Calculated properties

crystal  symmetry  case  method  remark  result
half-Heusler TiNiGe (110) surface  -  11.9 Å film  rVV10  doubtful: it includes the strain energy of another functional's geometry  surface energy 2.30 J/m²
Pt3Ni3Ge2Si4  No. 25  Al_{Si} defect (site 3 of 4), 1 in 16  optB88-vdW  doubtful: it includes the strain energy of another functional's geometry  substitution energy -0.97 eV
CaBiBS4  No. 12  sheet, 1 layer  LDA  doubtful  hole mass (harmonic mean over directions) 0.519 m_e
Rh4Cu (110) surface  No. 87  12.6 Å film  HISS  doubtful: it includes the strain energy of another functional's geometry  surface energy 2.56 J/m²
Zr6Al2P  No. 189  -  r²SCAN  -  calculated band gap 0.00 eV
RuPd5GeSi2  No. 38  -  PBEsol  without LO-TO splitting  top optical phonon 388 cm⁻¹
Cs2In2As2O  No. 12  -  HSE12  -  calculated smallest direct gap 1.899 eV
TaNbIn (100) surface  No. 107  8.7 Å film  r²SCAN+rVV10+SOC  doubtful: it includes the strain energy of another functional's geometry  surface energy 2.62 J/m²
AuAsTe  -  (010) film, about 8 Å thick (on the ordered crystal's own axes)  HSE03  -  density of states within about 0.2 eV of the Fermi level 0.285 states/eV per atom
LuSeO3F (100) surface  No. 11  8.5 Å film  PBEsol  -  ionization potential 7.33 eV
SrRh2As2 (001) surface  No. 14  16.7 Å film  r²SCAN+SOC  -  density of states within about 0.2 eV of the Fermi level 0.362 states/eV per atom
Mn2Fe4GeGa  No. 38  -  HSE06  doubtful  energy of formation -0.07 eV per atom
Rb4GaI5 (100) surface  No. 79  22.5 Å film  PBEsol  -  ionization potential 4.94 eV
Hg2As3Br  No. 15  -  HISS  -  calculated band gap 1.69 eV
U2Rh2In (100) surface  No. 127  3.8 Å film  r²SCAN  -  density of states within about 0.2 eV of the Fermi level 1.045 states/eV per atom; spin polarisation near the Fermi level 50.86 %; largest spin moment on one atom 2.398 μB
RhPt4Cu7  P-3m1  -  LDA  -  density of states within about 0.4 eV of the Fermi level 0.566 states/eV per atom
LaScBi2O6  R3  Cd substituting for Bi (site 2 of 2), 1 in 6  r²SCAN+D3(BJ)-ATM  -  substitution energy 1.02 eV
TiTaO4  P2/c  (001) surface, 7.5 Å film  HSE06  doubtful  electron affinity 3.55 eV
Mg3IrCu  No. 63  -  PBEsol  -  bulk modulus 70 GPa
SrAgBiSe3  No. 11  Hf_{Bi} defect, 1 in 4  PBEsol  -  substitution energy -1.80 eV
NbAuAl  No. 107  -  r²SCAN+SOC  -  density of states within about 0.4 eV of the Fermi level 0.466 states/eV per atom
Ba3TaSn2O9  No. 10  neutral v_{O} defect (site 1 of 4), 30-atom cell, from the pure elements  SevenNet-0 (machine-learned potential)  -  defect formation energy 2.95 eV
TeSO4  No. 9  neutral Li_{i} defect, 24-atom cell  PBEsol  doubtful: the result may have an error that comes from the set-up or the analysis  largest spin moment on one atom 0.210 μB
In2AlSb3  Pmmn  (001) surface, 10.5 Å film  HSE06  -  density of states within about 0.2 eV of the Fermi level 0.311 states/eV per atom